First-principles data

KFeCl4 (potassium iron chloride) (#52) was studied in r²SCAN+U+rVV10, where its K/μ equals 2.22, its speed of longitudinal sound waves equals 3.13 km/s, its shear sound velocity equals 1.66 km/s, its average acoustic velocity equals 1.86 km/s, its θ_Debye equals 182 K and its κ_min equals 0.39 W/m-K. Within r2SCAN, SrV2O6 (strontium vanadium oxide) (#62) is found to have a K/μ of 1.86, a speed of longitudinal sound waves of 5.86 km/s, a shear sound velocity of 3.28 km/s, an average acoustic velocity of 3.65 km/s, a θ_Debye of 469 K and a κ_min of 1.3 W/m-K. Within r2SCAN, Zr10AlSnSb4 (zirconium aluminum tin antimonide) (#97) (remark: metallic, and in good metals electrons carry most of the heat) is found to have a K/μ of 2.01, a speed of longitudinal sound waves of 5.16 km/s, a shear sound velocity of 2.82 km/s, an average acoustic velocity of 3.15 km/s, a θ_Debye of 335 K and a κ_min of 0.77 W/m-K. PrCo2B2C (#139) was studied in r2SCAN (remark: metallic, and in good metals electrons carry most of the heat), where its K/μ equals 2.00, its speed of longitudinal sound waves equals 6.35 km/s, its shear sound velocity equals 3.48 km/s, its average acoustic velocity equals 3.88 km/s, its θ_Debye equals 511 K and its κ_min equals 1.5 W/m-K. Lu2Mo3O12 (lutetium molybdenum oxide) (#113) was studied in r2SCAN, where its K/μ equals 1.95, its speed of longitudinal sound waves equals 4.90 km/s, its shear sound velocity equals 2.71 km/s, its average acoustic velocity equals 3.02 km/s, its θ_Debye equals 355 K and its κ_min equals 0.90 W/m-K. LaMn2PN (#63) was studied in r2SCAN (remark: metallic, and in good metals electrons carry most of the heat), where its K/μ equals 1.34, its speed of longitudinal sound waves equals 5.86 km/s, its shear sound velocity equals 3.59 km/s, its average acoustic velocity equals 3.96 km/s, its θ_Debye equals 472 K and its κ_min equals 1.2 W/m-K. Within r2SCAN, Ca8P5Se (#82) (remark: metallic, and in good metals electrons carry most of the heat) is found to have a K/μ of 1.70, a speed of longitudinal sound waves of 5.80 km/s, a shear sound velocity of 3.33 km/s, an average acoustic velocity of 3.70 km/s, a θ_Debye of 382 K and a κ_min of 0.84 W/m-K. intermetallic YScZn4 (#191) was studied in r2SCAN (remark: metallic, and in good metals electrons carry most of the heat), where its K/μ equals 1.44, its speed of longitudinal sound waves equals 5.15 km/s, its shear sound velocity equals 3.09 km/s, its average acoustic velocity equals 3.42 km/s, its θ_Debye equals 384 K and its κ_min equals 0.90 W/m-K. Within r2SCAN, intermetallic RhPd2Zn5 (#139) (remark: metallic, and in good metals electrons carry most of the heat) is found to have a K/μ of 2.64, a speed of longitudinal sound waves of 4.86 km/s, a shear sound velocity of 2.44 km/s, an average acoustic velocity of 2.74 km/s, a θ_Debye of 340 K and a κ_min of 0.94 W/m-K. Within r²SCAN+U+rVV10, C6H18N2O10Te2V2 (#14) is found to have a K/μ of 1.84, a speed of longitudinal sound waves of 4.03 km/s, a shear sound velocity of 2.26 km/s, an average acoustic velocity of 2.52 km/s, a θ_Debye of 357 K and a κ_min of 1.1 W/m-K. Within r²SCAN+U, Ba2YMn3O8 (barium yttrium manganese oxide) (#123) (remark: metallic, and in good metals electrons carry most of the heat) is found to have a K/μ of 1.74, a speed of longitudinal sound waves of 6.43 km/s, a shear sound velocity of 3.66 km/s, an average acoustic velocity of 4.07 km/s, a θ_Debye of 519 K and a κ_min of 1.4 W/m-K. Within r2SCAN, intermetallic AgAu6Sn (#187) (remark: metallic, and in good metals electrons carry most of the heat) is found to have a K/μ of 6.90, a speed of longitudinal sound waves of 3.08 km/s, a shear sound velocity of 1.07 km/s, an average acoustic velocity of 1.22 km/s, a θ_Debye of 138 K and a κ_min of 0.42 W/m-K. Within r²SCAN+U, Mn3Si3O10 (#15) is found to have a K/μ of 1.46, a speed of longitudinal sound waves of 6.51 km/s, a shear sound velocity of 3.89 km/s, an average acoustic velocity of 4.31 km/s, a θ_Debye of 564 K and a κ_min of 1.5 W/m-K. Within r²SCAN+rVV10, Zr2Te3 (zirconium telluride) (#11) (remark: metallic, and in good metals electrons carry most of the heat) is found to have a K/μ of 1.60, a speed of longitudinal sound waves of 3.67 km/s, a shear sound velocity of 2.14 km/s, an average acoustic velocity of 2.38 km/s, a θ_Debye of 232 K and a κ_min of 0.47 W/m-K. Y4Ir7Ga6 (Im-3m) was studied in r2SCAN (remark: metallic, and in good metals electrons carry most of the heat), where its K/μ equals 2.06, its speed of longitudinal sound waves equals 4.63 km/s, its shear sound velocity equals 2.52 km/s, its average acoustic velocity equals 2.81 km/s, its θ_Debye equals 324 K and its κ_min equals 0.81 W/m-K. LaMnCoP2 (lanthanum manganese cobalt phosphide) (#119) was studied in r2SCAN (remark: metallic, and in good metals electrons carry most of the heat), where its K/μ equals 1.76, its speed of longitudinal sound waves equals 5.05 km/s, its shear sound velocity equals 2.87 km/s, its average acoustic velocity equals 3.19 km/s, its θ_Debye equals 370 K and its κ_min equals 0.91 W/m-K.